Task: estimate the r²SCAN result for a (211)-oriented C15 Mo2Zr surface.
Answer: vacuum work function 3.79 eV

Task: estimate the r²SCAN result for the (10-10) surface of LaMgCu2 intermetallic (P6_3/mmc).
Answer: vacuum work function 3.26 eV

Q: What does r²SCAN give for the (510) surface of Ag7Al3 intermetallic (C2/m)?
A: The vacuum work function is 4.64 eV.

Task: estimate the r²SCAN result for the (110) surface of Hf4FeSn2 intermetallic (I4/mcm).
Answer: vacuum work function 4.58 eV

Task: estimate the GGA-PBEsol result for the (332) surface of hafnium silicide Hf2Si (I4/mcm).
Answer: vacuum work function 4.12 eV

Task: estimate the r²SCAN result for the (01-15) surface of scandium titanium nitride ScTi2N2 (R-3m).
Answer: vacuum work function 3.46 eV

Task: estimate the r²SCAN+rVV10 result for the (10-14) surface of scandium tantalum carbide ScTaC2 (R-3m).
Answer: vacuum work function 4.26 eV

Task: estimate the r²SCAN result for the (211) surface of Ta4NbW4 intermetallic (I4/mmm).
Answer: vacuum work function 4.33 eV

Q: What does r²SCAN give for the (001) surface of CaIrIn2 intermetallic (Cmcm)?
A: The vacuum work function is 3.86 eV.

Task: estimate the GGA-PBEsol result for the (11-26) surface of titanium nitride Ti3N2 (R-3c).
Answer: vacuum work function 3.29 eV

Q: What does r²SCAN+rVV10 give for the (10-12) surface of Zr2Fe3Al intermetallic (P6_3/mmc)?
A: The vacuum work function is 3.72 eV.

Q: What does r²SCAN give for the (023) surface of titanium nitride Ti2N (Cmcm)?
A: The vacuum work function is 3.75 eV.

Q: What does r²SCAN give for the (105) surface of Ta3Mo4 intermetallic (I4/mmm)?
A: The vacuum work function is 4.37 eV.

Task: estimate the r²SCAN result for the (112) surface of SrAuCd (Pnma).
Answer: vacuum work function 3.14 eV

Q: What does r²SCAN give for the (001) surface of Zr2Nb2Rh intermetallic (I4/mmm)?
A: The vacuum work function is 3.59 eV.

Task: estimate the r²SCAN+rVV10 result for the (010) surface of La5Sb4Te (Immm).
Answer: vacuum work function 3.39 eV

Task: estimate the r²SCAN result for the (001) surface of Tl5Pb intermetallic (Cmmm).
Answer: vacuum work function 3.74 eV

Task: estimate the r²SCAN result for the (010) surface of Sc2Mn3Ir intermetallic (C2/m).
Answer: vacuum work function 3.72 eV

Task: estimate the r²SCAN result for the (11-3) surface of Ti3VMo intermetallic (C2/m).
Answer: vacuum work function 4.29 eV

Q: What does r²SCAN give for the (123) surface of manganese cobalt germanide Mn5Co6Ge (Immm)?
A: The vacuum work function is 4.41 eV.

Task: estimate the r²SCAN result for the (001) surface of NbRh (P2/m).
Answer: vacuum work function 4.51 eV

Q: What does r²SCAN give for the (001) surface of lithium scandium oxide LiSc4O5 (I4/m)?
A: The vacuum work function is 2.58 eV.

Task: estimate the r²SCAN+rVV10 result for the (001) surface of Y5Ag2Sb (I4/mcm).
Answer: vacuum work function 3.68 eV

Q: What does r²SCAN+D4 give for the (0001) surface of Th4C3 (R-3m)?
A: The vacuum work function is 3.60 eV.